First-principles data

| Formula | Symmetry | Case | Theory | Result |
|---|---|---|---|---|
| TiCo2Pt | P4/mmm | -0.75% biaxial strain in the (001) plane | PBEsol+SOC | DOS within ~0.2 eV of EF 0.892 states/eV per atom; maximum local spin moment 1.074 μB; maximum on-site orbital magnetic moment (absolute value) 0.065 μB |
| H4 Te1 Y2 | R-3m | - | DFT-PBEsol | enthalpy of formation -0.91 eV/atom |